DFT results

Crystal; Case; Functional; Remark; ¹⁷O C_Q [MHz]
amorphous InGaZnO₄ with a low mass density of 4.75 g cm⁻³; "O atom (bonded to 1 In and 2 Ga; 3.66 Å from the defect) at interstitial H (charge -1; as a hydroxyl; nearest metals Ga at 2.4 Å, In at 2.5 Å, In at 2.6 Å, In at 2.8 Å and Ga at 3.0 Å)"; HSE06 on r2SCAN geometries; "such values missed their lab check; a learned potential made the glass; it may ionize in a larger cell; metals trap two of the electrons, and in HSE06 such forms are almost never as stable as charge +1"; 5.42